Calculated properties

[MACE-MPA-0 (machine-learned potential)] triclinic ordered GeS0.375Se0.625 in No. 1, neutral Ge vacancy (V_Ge) (site 6 of 6), 32-atom supercell, referenced to the pure elements (remark: doubtful: it includes the strain energy of another functional's geometry): formation energy E_f = 0.6 eV